Simulation summary

- GaNd3O6 [No. 36], at 600 K: r2SCAN frequency below which phonons contribute 50% of κL in 100 nm grains 56 cm-1, frequency below which phonons contribute 90% of κL in 100 nm grains 181 cm-1
- Ba3Ge6O12N2 [No. 147], at 300 K: r2SCAN frequency below which phonons contribute 50% of κL in 100 nm grains 56 cm-1, frequency below which phonons contribute 90% of κL in 100 nm grains 286 cm-1
- Fe4CoZnO8 [No. 216], at 300 K: r2SCAN+U frequency below which phonons contribute 50% of κL in 100 nm grains 96 cm-1, frequency below which phonons contribute 90% of κL in 100 nm grains 245 cm-1
- MgAs2O4 [P42/mbc], at 600 K: r2SCAN frequency below which phonons contribute 50% of κL in 100 nm grains 69 cm-1, frequency below which phonons contribute 90% of κL in 100 nm grains 396 cm-1
- MoBaSbO6 [No. 149], at 300 K: r2SCAN+U frequency below which phonons contribute 50% of κL in 100 nm grains 62 cm-1, frequency below which phonons contribute 90% of κL in 100 nm grains 264 cm-1
- MnHfO3 [R-3], at 300 K: r2SCAN+U frequency below which phonons contribute 50% of κL in 100 nm grains 72 cm-1, frequency below which phonons contribute 90% of κL in 100 nm grains 210 cm-1
- stannite SnBeCu2S4, at 300 K: r2SCAN frequency below which phonons contribute 50% of κL in 100 nm grains 55 cm-1, frequency below which phonons contribute 90% of κL in 100 nm grains 93 cm-1
- Mg3PdO8B2 [No. 12], at 300 K: r2SCAN frequency below which phonons contribute 50% of κL in 100 nm grains 159 cm-1, frequency below which phonons contribute 90% of κL in 100 nm grains 302 cm-1
- chalcopyrite AlGaN2, at 300 K: r2SCAN frequency below which phonons contribute 50% of κL in 100 nm grains 149 cm-1, frequency below which phonons contribute 90% of κL in 100 nm grains 329 cm-1
- Nb2Ni4O9 [No. 60], at 600 K: r2SCAN+U frequency below which phonons contribute 50% of κL in 100 nm grains 73 cm-1, frequency below which phonons contribute 90% of κL in 100 nm grains 183 cm-1
- YCe3Tl4S8 [No. 166], at 300 K: r2SCAN+rVV10 frequency below which phonons contribute 50% of κL in 100 nm grains 72 cm-1, frequency below which phonons contribute 90% of κL in 100 nm grains 188 cm-1
- CrGeWO6 [No. 102], at 300 K: r2SCAN+U frequency below which phonons contribute 50% of κL in 100 nm grains 110 cm-1, frequency below which phonons contribute 90% of κL in 100 nm grains 296 cm-1
- CrCl3 [C2/m], at 600 K: r2SCAN+U+rVV10 frequency below which phonons contribute 50% of κL in 100 nm grains 71 cm-1, frequency below which phonons contribute 90% of κL in 100 nm grains 164 cm-1
- Sr2MgSbAs [Cmc21], at 300 K: r2SCAN+rVV10 frequency below which phonons contribute 50% of κL in 100 nm grains 56 cm-1, frequency below which phonons contribute 90% of κL in 100 nm grains 115 cm-1
- Mn3CoO8 [No. 186], at 600 K: r2SCAN+U frequency below which phonons contribute 50% of κL in 100 nm grains 118 cm-1, frequency below which phonons contribute 90% of κL in 100 nm grains 263 cm-1
- Cu3VTe2S2 [Cmm2], at 600 K: r2SCAN frequency below which phonons contribute 50% of κL in 100 nm grains 45 cm-1, frequency below which phonons contribute 90% of κL in 100 nm grains 73 cm-1
- Lu2BaTe4 [No. 62], at 600 K: r2SCAN+rVV10 frequency below which phonons contribute 50% of κL in 100 nm grains 36 cm-1, frequency below which phonons contribute 90% of κL in 100 nm grains 85 cm-1
- spinel Y2MgS4 [Fd-3m], at 300 K: r2SCAN frequency below which phonons contribute 50% of κL in 100 nm grains 67 cm-1, frequency below which phonons contribute 90% of κL in 100 nm grains 187 cm-1
- Na2HPO4 [No. 14], at 300 K: r2SCAN frequency below which phonons contribute 50% of κL in 100 nm grains 70 cm-1, frequency below which phonons contribute 90% of κL in 100 nm grains 256 cm-1
- Sr3Si2P4 [C2/c], at 600 K: r2SCAN+rVV10 frequency below which phonons contribute 50% of κL in 100 nm grains 55 cm-1, frequency below which phonons contribute 90% of κL in 100 nm grains 140 cm-1
- MoCu2O5 [No. 12], at 300 K: r2SCAN frequency below which phonons contribute 50% of κL in 100 nm grains 50 cm-1, frequency below which phonons contribute 90% of κL in 100 nm grains 252 cm-1
- AlLiSe2 [No. 33], at 300 K: r2SCAN frequency below which phonons contribute 50% of κL in 100 nm grains 54 cm-1, frequency below which phonons contribute 90% of κL in 100 nm grains 116 cm-1
- Al2Zn3Te6 [No. 146], at 300 K: r2SCAN+rVV10 frequency below which phonons contribute 50% of κL in 100 nm grains 39 cm-1, frequency below which phonons contribute 90% of κL in 100 nm grains 80 cm-1
- ZnAs [No. 2], at 300 K: r2SCAN frequency below which phonons contribute 50% of κL in 100 nm grains 58 cm-1, frequency below which phonons contribute 90% of κL in 100 nm grains 146 cm-1